We ran transition-state theory on r²SCAN+rVV10 on tetrakis(dimethylamido)hafnium adsorbed on a full inhibitor layer of pyrrole (bound by pyrrole → C4H4N* + ½ H2; 4.0 per nm²), less one molecule per cell, on clean Cu(111) surface (in-plane cell area 1.48 nm², pressure of the gas 10 Pa) (remark: not checked against measurements; the inhibitors move aside, over an unknown barrier; with estimated vibrations) and found that its log10 of the equilibrium fractional coverage of the molecular (non-dissociated) precursor state at 250 °C, ignoring its reactions is -6.5.